First-principles data

hydroxylated monoclinic ZrO2 (-111) surface with a bridging OH density of 4.5 nm⁻², MoO2Cl2 adsorbed on a full inhibitor layer of ethanol (bound by EtOH + OH* → C2H5O* + H2O; 4.5 per nm²), less one molecule per cell,, cell footprint 1.33 nm² by r2SCAN+rVV10 → shortest adsorbate–surface Cl–Zr distance (Cl of the adsorbate, Zr of the surface) 2.69 Å, shortest adsorbate–surface O–Zr distance (O of the adsorbate, Zr of the surface) 2.25 Å, shortest adsorbate–surface Mo–O distance (Mo of the adsorbate, O of the surface) 2.02 Å, vertical distance of the precursor's Mo above the undisturbed layer's highest heavy atom -1.3 Å, net Bader charge of the adsorbed molecule -0.28 e